{"compound": "SiHF2* → SiF2* + H* on the Si/Ti-terminated C54-TiSi2(131) surface (lattice parameters a < b < c)", "method": "rev-vdW-DF2", "Si-H distance in the transition state (breaking bond) [Å]": 3.18, "magnitude of the transition state's imaginary frequency (rigid slab) [cm-1]": 339, "net Bader charge on the adsorbate in the transition state [e]": -1.07, "zero-point correction to the forward barrier [eV]": -0.08}
{"compound": "elementary step cyclo[CH(SiH3)CHCHCHCH]* ⟶ cyclo[CH(SiH2)CHCHCHCH]* + H* on the Ru/Si-terminated (110) facet of RuSi in the CsCl structure", "method": "rev-vdW-DF2", "remark": "it probably has a faster way to split", "Si-H distance in the transition state (breaking bond) [Å]": 3.17, "magnitude of the transition state's imaginary frequency (rigid slab) [cm-1]": 402, "net Bader charge on the adsorbate in the transition state [e]": -0.28, "zero-point correction to the forward barrier [eV]": -0.07}
{"compound": "SiHCl2* → SiCl2* + H* on Ni/Si-terminated NiSi(111)", "method": "rev-vdW-DF2", "Si-H distance in the transition state (breaking bond) [Å]": 1.90, "magnitude of the transition state's imaginary frequency (rigid slab) [cm-1]": 112, "net Bader charge on the adsorbate in the transition state [e]": -0.45, "zero-point correction to the forward barrier [eV]": -0.09}
{"compound": "SiHBr2* → SiBr2* + H* on the Si-terminated NbSi2(10-12) surface", "method": "rev-vdW-DF2", "Si-H distance in the transition state (breaking bond) [Å]": 1.93, "magnitude of the transition state's imaginary frequency (rigid slab) [cm-1]": 165, "net Bader charge on the adsorbate in the transition state [e]": -0.76, "zero-point correction to the forward barrier [eV]": -0.06}
{"compound": "the reaction Si2H6* + Br* → SiH3SiH2* + HBr* on Si-terminated hexagonal MoSi2(10-11)", "method": "rev-vdW-DF2", "Si-H distance in the transition state (breaking bond) [Å]": 1.85, "H-Br distance in the transition state (forming bond) [Å]": 1.76, "magnitude of the transition state's imaginary frequency (rigid slab) [cm-1]": 632, "net Bader charge on the adsorbate in the transition state [e]": -0.26, "zero-point correction to the forward barrier [eV]": -0.12}
{"compound": "SiH2OC(CH3)(CHC(CH3)(O))* → SiHOC(CH3)(CHC(CH3)(O))* + H* on Si-terminated NiSi2(111)", "method": "rev-vdW-DF2", "Si-H distance in the transition state (breaking bond) [Å]": 1.58, "magnitude of the transition state's imaginary frequency (rigid slab) [cm-1]": 204, "net Bader charge on the adsorbate in the transition state [e]": -1.20, "zero-point correction to the forward barrier [eV]": -0.06}
{"compound": "H loss from SiH3N(CH3)2* to give SiH2N(CH3)2* and H* on the Si-terminated (111) facet of CoSi2 already carrying 16.1 Si adatoms per nm²", "system": "lateral cell area: 1.12 nm²", "method": "rev-vdW-DF2", "Si-H distance in the transition state (breaking bond) [Å]": 1.79, "magnitude of the transition state's imaginary frequency (rigid slab) [cm-1]": 398, "net Bader charge on the adsorbate in the transition state [e]": -0.48, "zero-point correction to the forward barrier [eV]": -0.11}
{"compound": "SiH4(ads) → SiH3(ads) + H(ads) on Mo(110) at a Br precoverage of 3.6 nm⁻²", "system": "lateral cell area: 1.12 nm²", "method": "rev-vdW-DF2", "Si-H distance in the transition state (breaking bond) [Å]": 1.90, "magnitude of the transition state's imaginary frequency (rigid slab) [cm-1]": 370, "net Bader charge on the adsorbate in the transition state [e]": -0.68, "zero-point correction to the forward barrier [eV]": -0.02}
{"compound": "SiH2* → SiH* + H* on Si-precovered Co/Si-terminated CoSi(100) (12.8 Si/nm²)", "system": "lateral cell area: 1.17 nm²", "method": "rev-vdW-DF2", "remark": "the surface itself rearranges", "Si-H distance in the transition state (breaking bond) [Å]": 2.17, "magnitude of the transition state's imaginary frequency (rigid slab) [cm-1]": 369, "net Bader charge on the adsorbate in the transition state [e]": -0.50, "zero-point correction to the forward barrier [eV]": -0.10}
{"compound": "dissociation of adsorbed SiH2N(CH3)2 to adsorbed SiHN(CH3)2 and H on Sc/Si-terminated ScSi(010) (unit cell with c < a < b)", "method": "rev-vdW-DF2", "remark": "the program warned about an electronic state", "Si-H distance in the transition state (breaking bond) [Å]": 1.83, "magnitude of the transition state's imaginary frequency (rigid slab) [cm-1]": 70, "net Bader charge on the adsorbate in the transition state [e]": -1.11, "zero-point correction to the forward barrier [eV]": -0.09}
{"compound": "surface reaction SiH(CH3)2_ads → Si(CH3)2_ads + H_ads on single-crystal Cu(111)", "method": "rev-vdW-DF2", "Si-H distance in the transition state (breaking bond) [Å]": 2.21, "magnitude of the transition state's imaginary frequency (rigid slab) [cm-1]": 565, "net Bader charge on the adsorbate in the transition state [e]": 0.10, "zero-point correction to the forward barrier [eV]": -0.10}
{"compound": "SiHF3* → SiF3* + H* on Si/Ti-terminated Ti5Si3(0001)", "method": "rev-vdW-DF2", "remark": "the program warned about an electronic state; the barrier may be too low, as DFT didn't follow the whole path; it probably has a faster way to split", "Si-H distance in the transition state (breaking bond) [Å]": 2.49, "magnitude of the transition state's imaginary frequency (rigid slab) [cm-1]": 327, "net Bader charge on the adsorbate in the transition state [e]": -1.27, "zero-point correction to the forward barrier [eV]": -0.09}